Formula & Symmetry & System & Theory & Remark & Result \\
\hline
ScY$_3$O$_6$ & R3 & Ba-for-Y substitution (Ba$_{Y}$) (site 1 of 3), substitution level 1/9 & PBE & - & total magnetic moment per cell 1 μB; largest local magnetic moment (spin contribution) 0.201 μB \\
rock-salt ScP & Fm$\bar{3}$m & - & PBEsol & - & near-Fermi-level density of states (DOS, window half-width ≈ 0.4 eV) 0.141 states/eV per atom \\
HfZr4Ti2N7 & Cm & C substituting for N (next to 1 Hf, 2 Ti and 3 Zr), 14.3% C & PBEsol & - & near-Fermi-level density of states (DOS, window half-width ≈ 0.4 eV) 0.339 states/eV per atom \\
Ga2AlN2As & P3m1 & O substituting for N (next to 1 Al and 3 Ga), 12.5% O & PBEsol & doubtful & near-Fermi-level density of states (DOS, window half-width ≈ 0.4 eV) 0.197 states/eV per atom \\
lautite (CuAsS) & Pnma & (001) surface, 10.7 Å film & LDA & - & near-Fermi-level density of states (DOS, window half-width ≈ 0.2 eV) 0.427 states/eV per atom \\
Ga$_3$PAsSb & P3m1 & Si-for-Ga substitution (Si$_{Ga}$) (next to 1 As and 3 P), substitution level 1/12 & HSE06 & doubtful & total magnetic moment per cell 0.000 μB; largest local magnetic moment (spin contribution) 0.000 μB \\
ZrHfCN & R3m & - & rev-vdW-DF2 & - & near-Fermi-level density of states (DOS, window half-width ≈ 0.2 eV) 0.235 states/eV per atom; average Fermi velocity 8.594 10⁵ m/s \\
Bi$_2$Sb$_2$Se$_3$Te$_3$ & C2/m & (010) facet, thickness t = 8.4 Å & LDA & - & ionization energy 4.75 eV \\
ZnCd$_3$Se$_4$ & Pc & - & r2SCAN & - & atomic volume 27.2 Å³/atom \\
Cu2CdSiSe4 & I-4 & In substituting for Cd, 1 in 4 & PBE+D3 & - & computed largest energy gap near the Fermi level 0.220 eV; computed energy gap between occupied and unoccupied states 0.000 eV \\
RhCo & Pmmn & (100) surface, 5.2 Å film & optB88-vdW & doubtful: it includes the strain energy of another functional's geometry & surface energy γ 2.74 J/m² \\
FeTe$_2$ & - & (010) slab, ~9 Å thick, outermost Te replaced by Se & r²SCAN+rVV10 & - & near-Fermi-level density of states (DOS, window half-width ≈ 0.2 eV) 0.562 states/eV per atom; spin polarization near E$_F$ 15.15 %; largest local magnetic moment (spin contribution) 2.460 μB \\
Ni$_2$PtFe$_3$ & C2/m & - & EAM (force field) & - & incompressibility 162 GPa \\
HgTeWO$_6$ & P$\bar{4}$2$_1$m & Bi-for-Te substitution (Bi$_{Te}$), substitution level 1/4 & PBE & - & a-axis length 5.373 Å; cell length c 9.503 Å; average of the 4 shortest interatomic distances from the doping site 2.321 Å; per-atom volume change ΔV/V$_0$ 0.004 % \\
Sn$_2$GeSi & Pmm2 & - & PET-MAD-S 1.6 (machine-learned potential) & - & incompressibility 53 GPa \\
InAl3 & P63/mmc & (0001) surface, 5.1 Å film & RPBE & - & computed bandgap 0.00 eV \\
NiAs-type SbNi & - & - & PBEsol & - & near-Fermi-level density of states (DOS, window half-width ≈ 0.4 eV) 0.524 states/eV per atom \\
Pt$_3$S$_2$Se$_4$ & P$\bar{3}$m1 & In-for-Pt substitution (In$_{Pt}$) (next to 6 Se), substitution level 1/12 & PBE+D3(BJ) & - & substitutional energy 0.08 eV \\
In2GaAlSb4 & Pm & - & PBE & - & atomic volume 33.3 Å³/atom \\
Mo$_7$In & Im$\bar{3}$m & - & PET-OMat-S (machine-learned potential) & - & enthalpy of mixing ΔH$_{mix}$ with respect to pure Im$\bar{3}$m molybdenum and Im$\bar{3}$m indium 221.2 meV atom⁻¹ \\
SnGeO4 & P21/c & P substituting for O (next to 2 Ge and 1 Sn), 6.25% P & PBE & doubtful & average of the 3 shortest interatomic distances from the doping site 2.147 Å; per-atom volume change ΔV/V$_0$ 15.34 % \\
dhcp Cu & - & (0001) facet, thickness t = 4.1 Å & PBEsol & - & mean nearest-neighbor separation 2.506 Å; slab thickness d between the centres of the outermost atoms 2.039 Å; shortest interatomic distance d$_{min}$ 2.506 Å \\
AsAlO3 & R3m & - & MACE-MPA-0 (machine-learned potential) & - & atomic volume 12.0 Å³/atom \\
InGa4As5 & R3m & (11-20) surface, 8.3 Å film & PBE & - & CBM depth below vacuum 3.91 eV \\